DFT (r2SCAN) gives one impact of a neutral 25 eV Ar atom on Si(100)-(2×1) bearing one Cl on each dimer atom, 3.4 per nm² of these then exchanged for F (perpendicular incidence, path 1.55 Å from F lying 1.5 Å above the top and 1.89 Å from Si lying at the top itself, slab temperature 0 K, at the time of largest force on the projectile) (remark: not checked against measurements; one trajectory, not a mean) a potential energy relative to the slab at rest and the projectile at infinity of 13.00 eV.

DFT (r2SCAN) gives one impact of a neutral 5 eV O atom on amorphous SiO2 with 1.4 free OH per nm² (incident along the normal, aimed at a point 0.1 Å from the highest Si atom, on a line that passes 1.28 Å from O at the top and 1.96 Å from H 0.1 Å above the top, slab at 0 K, at the moment of the greatest force on the projectile) (remark: not checked against measurements; one trajectory, not a mean; a learned potential made the glass) a potential energy relative to the slab at rest and the projectile at infinity of 2.55 eV.